ordered ZnTe0.75S0.25 [P-43m], -1.6% isotropic strain within the (001) plane
functional: PBE+D3(BJ)
calculated bandgap: 1.06 eV

CaFeOS [Cmc21], 8 GPa
functional: PBE
max. atomic spin moment ms: 2.775 Bohr magnetons

delta-tantalum nitride
functional: PBEsol
remark: doubtful
average DOS within approximately ±0.2 eV of the Fermi level: 0.368 states/eV per atom

hexagonal close-packed zirconium, -1.5% isotropic strain within the (10-10) plane
functional: PBE
average DOS within approximately ±0.2 eV of the Fermi level: 1.028 states/eV per atom
E_strain: 5.340 meV per atom
mean biaxial stress (tension positive): -2.172 GPa

SiGe3N4O2 [P1]
functional: GW (G₀W₀@PBEsol)
calculated direct gap Eg,dir: 5.059 eV

ordered Hf0.5Zr0.5Cl4 [P2], -1% isotropic strain within the (100) plane
functional: LDA
remark: doubtful
me*: 5.19 mₑ

Ga3Al2BN6 [Cm]
functional: HSE06@PBE
calculated bandgap: 4.38 eV

WSi [P-6m2]
functional: PET-OMat-S (machine-learned potential)
elastic constant C44: 172.7 GPa
isotropic Poisson ratio (VRH): 0.339
isotropic aggregate VP: 5.186 km/s
transverse sound velocity vt of the polycrystalline aggregate: 2.560 km/s
Debye temperature from elastic constants: 347.7 K